Calculated properties

Calculations on a Pd-for-Al substitution in wurtzite AlN (P6₃mc) (charge state -3) with r2SCAN meta-GGA (remark: such values missed their lab check) yield an initial-state N 1s binding-energy shift from the perfect crystal (one atom 2.2 Å from the defect's centre, the lower in value of 2 sorts there) of -2.38 eV, an initial-state N 1s binding-energy shift from the perfect crystal (one atom 2.2 Å from the defect's centre, the higher in value of 2 sorts there) of -1.92 eV, an initial-state N 1s binding-energy shift from the perfect crystal (mean over 2 atoms 2.4 Å from the defect's centre) of -2.51 eV and an initial-state N 1s binding-energy shift from the perfect crystal (one atom 3.3 Å from the defect's centre) of -1.30 eV.